First-principles data

* HgCd4Te5 (space group Imm2): PBE (remark: without LO-TO splitting) top zone-centre optical mode 145 1/cm
* Si3GeC2O4 (space group C2): optB88-vdW (remark: doubtful) hole eff. mass (directional harmonic avg.) 1.062 m0
* K2O6BrCl (space group R3m): LDA second-order elastic constant C33 29.58 GPa, second-order elastic constant C44 20.44 GPa, maximum zone-centre phonon frequency ω_max of the modelled cell 919.4 1/cm, ΔH_mix relative to KO3Br (R3m) and KO3Cl (R3m) 11.52 meV per atom, Poisson's ratio (Hill) 0.246, longitudinal wave velocity of the polycrystalline aggregate 4.024 km/s
* BaSrAlNbO6 (space group I4/mmm): rSCAN (remark: doubtful) CBM effective mass 0.44 m0
* Si7Ge6Sn (space group Cm), Al substituting for Si (site 6 of 7), 1 in 21: PBE substitution energy 0.1 eV
* pyrite palladium diselenide, (100)-oriented surface, 9.3 Å thick film: LDA average nearest-neighbour interatomic distance 2.439 Å, film thickness measured between the outermost atomic centers 7.657 Å, shortest interatomic contact 2.382 Å
* WNbS4 (space group R3m): GFN1-xTB (tight binding) electronic density of states near the Fermi level (within about 0.4 eV) 0.493 states/eV per atom
* Cd4ZnMgTe6 (space group Cm): PBEsol CBM effective mass 0.08 m0
* ZrCsBr3 (space group P63/mmc), (10-10)-oriented surface, 6.9 Å thick film: WC E_vac − E_F 2.4 eV
* CdMgSe2 (space group P63mc), (10-10)-oriented surface, 7.5 Å thick film: HSE06@PBE computed VBM–CBM gap 2.2 eV
* selenium monosulfide (space group C2): vdW-DF-cx V/N 23 Å³/atom
* wurtzite GaAs (space group P63mc), (10-10) surface, 10.3 Å film: LDA computed VBM–CBM gap 1.0 eV; vs observed: bulk GaAs (sphalerite, F-43m): band gap = 1.43 eV (at Γ)
* Al3Ti3Si2C4 (space group P3m1), neutral aluminum-site vacancy (V(Al)) (site 2 of 3), 48-atom cell, chemical potentials of the pure elements: PBEsol E_form 4.1 eV
* Cd2Zn2S3Te (space group P3m1), Cl substituting for Te, 1 in 4: PBE lattice constant a 4.078 Å, c 13.90 Å, mean distance between the dopant and its 4 nearest neighbours 2.746 Å, volume change per atom -1.146 %
* tin monocarbide (space group Fm-3m), (001)-oriented surface, 9.5 Å thick film: PBE (remark: doubtful) electronic density of states near the Fermi level (within about 0.2 eV) 0.466 states/eV per atom
* elemental silicon, substitutional boron (B(Si)), 1 in every 32 substituted: revPBE computed largest gap near E_F 0.615 eV, computed E_LUMO − E_HOMO 0.000 eV; vs observed: undoped Si (adamantine, Fd-3m): band gap = 1.12 eV (300 K)